First-principles data

clean Ru(0001), ordered monolayer of the thiol C7H8S (R-SH → RS* + ½ H2, R = benzyl), packing density 3.97 molecules/nm², 2 per supercell / r2SCAN+rVV10 on rev-vdW-DF2 geometries (remark: not checked against measurements) / reaction energy per molecule (from the uncoated surface and the gas, negative if favourable): -2.78 eV / work function of the uncoated surface: 5.18 eV
In-Ga-Zn oxide (amorphous, 1:1:2 metal atomic ratio), Ga atom (bonded to 4 O; 2.64 Å from the defect) at an O vacancy holding one H (charge +1; as H on metal; the missing O was bonded to 1 Ga and 2 Zn; nearest metals Zn at 1.7 Å, Zn at 1.8 Å, Ga at 2.6 Å, Zn at 3.1 Å and Ga at 3.2 Å) / DFT-r2SCAN (remark: such values missed their lab check; a learned potential made the glass) / quadrupole coupling C_Q of ⁷¹Ga: 22.0 MHz / field-gradient asymmetry η: 0.51
clean W(110), surface W atom (bonded to 10 W, and to 2 C of the adsorbate; level with the adsorbate-free surface's top heavy atom) beside the adsorbed product of the step W(CO)6 → W(CO)5* + CO*, areal coverage of 0.88 per square nanometer / r2SCAN on r2SCAN+rVV10 geometries (remark: the product may have lower forms) / Bader charge of W (ground state): 0.37 e / Bader charge of W (with the core hole, counting its charge): -0.22 e
isolated neutral Be–Pt atom pair, different orbitals for different spins, lowest state found / scalar-relativistic r2SCAN / expectation value of S² (0.15 Å apart): 2.00 / expectation value of S² (0.2 Å apart): 2.00 / expectation value of S² (0.25 Å apart): 2.00 / expectation value of S² (0.3 Å apart): 0.00 / expectation value of S² (0.35 Å apart): 0.00 / expectation value of S² (0.4 Å apart): 0.00
isolated neutral Cd–Xe atom pair, pair energy minus the sum of the isolated-atom energies, lowest state found / scalar-relativistic ωB97M-V (remark: not checked against measurements) / interaction energy (3.75 Å apart): 0.014 eV
amorphous Si3N4 with surface densities of 4.3 NH2 and 4.3 NH per nm², reaction NH2* + BuSH → SBu* + NH3 (BuSH = butanethiol), 1.16 nm² surface unit cell, gas-phase pressure of 10 Pa / transition-state theory on optB88-vdW//r2SCAN+rVV10 (remark: not checked against measurements; its edge-sharing tetrahedra may be unusually reactive; one patch of a glass that a learned potential made; the slab has a lower form) / Arrhenius activation energy of desorption of the gaseous product (250 °C): 0.46 eV / log10 of the rate constant of desorption of the gaseous product in s⁻¹ (250 °C): 10.4
InGaZnO4 (P2/m), Y on Ga's site, Ga and Zn ordered in rows, charge 0, atom: Ga with 5 O at 1.86 to 2.20 Å, 4.6 Å from the defect / HSE06 ΔSCF on r2SCAN geometries (remark: such values missed their lab check, which had only other elements) / core-level Ga 2p binding-energy shift (relative to the perfect crystal): -0.09 eV
In3S4 (Fd-3m), r2SCAN structure / LAK + Boltzmann transport with a constant mean free path (remark: the same calculation in r2SCAN missed its lab check) / ordinary weak-field Hall coefficient at 295 K (negative if electron-like): -9.02 ×10⁻¹⁰ m³/C